Calculated properties

Formula & Case & Functional & Remark & Gibbs free energy increase at 25 °C between the two points that define the ωB97M-V barrier [kJ/mol] \\
\hline
the aqueous cleavage of the Si-Ge bond of SiH2(GeH3)-GeH3 (a cluster model of SiGe) by OH⁻ & 6 further explicit waters, etchant at 1 mol/L, associative path & B3LYP-D4/C-PCM & this method missed its lab check; ωB97M-V's barriers for Ge and SiGe are far above those from measured etch rates & 75.5 \\